First-principles data

transition-state theory on r2SCAN+rVV10 gives the reaction Si-O + H2O → Si-OH + H-O of one molecule with one Si-O bond in amorphous organosilicate dielectric (SiCOH) averaging 0.67 methyl groups per silicon atom (simulated as Si27C18O45H54) (at one 1.61 Å bond picked as typical, with the attacked Si bonded to 4 O, and the leaving O to 2 Si at an angle of 145° to the bond) (remark: not checked against measurements; the glass is a bond-switching model; no tunnelling or back reaction) a pre-exponential factor including the ZPE term at 900 °C (log10 of the value in s⁻¹) of 11.4.

transition-state theory on r2SCAN+rVV10 gives the reaction Si-C + H2 → Si-H + H-C of one molecule with one Si-C bond in hydrogenated amorphous silicon carbonitride (SiCN:H) with 39% H (modelled as Si36N22C28H54) (at one 1.89 Å bond picked for a low product, with the attacked Si bonded to 1 H, 1 N and 2 C, and the leaving C to 1 H and 3 Si at angles of 90°, 110° and 146° to the bond) (remark: not checked against measurements; the glass is a bond-switching model; no tunnelling or back reaction) a pre-exponential factor including the ZPE term at 25 °C (log10 of the value in s⁻¹) of 9.0, a decadic logarithm of the rate coefficient in s⁻¹ for a molecule in the site neighbouring the bond at 400 °C of -8.5, a log10 of the number of reactions per bond per second at 400 °C when equilibrated with the gas at 1 bar of -10.4, a pre-exponential factor including the ZPE term at 400 °C (log10 of the value in s⁻¹) of 8.8, a decadic logarithm of the rate coefficient in s⁻¹ for a molecule in the site neighbouring the bond at 900 °C of -1.3 and a log10 of the number of reactions per bond per second at 900 °C when equilibrated with the gas at 1 bar of -3.1.